Computed values

At the DFT (PBEsol) level, ScY2AlO6 in R3, no. 146 (lattice fixed to that of ScIn2AlO6) shows a nearest-neighbor distance averaged over all atoms of 1.972 Å and an average distance from the Y site to its 6 nearest neighbors of 2.217 Å. According to rVV10, a sheet of CrPS4 has an E_vac − E_VBM of 5.77 eV. According to DFT (PBE), Pd2GeSi in P4/mmm (on the lattice of Ni2GeSi) has a density of states within about 0.2 eV of the Fermi energy of 0.384 states/eV per atom and a Fermi velocity averaged over the Fermi surface of 7.222 10⁵ m/s. According to PW91, Hf2Ta3C5 in R-3m, no. 166 (-0.5% strain applied along the [1-100] axis) has a calculated energy band gap of 0.00 eV.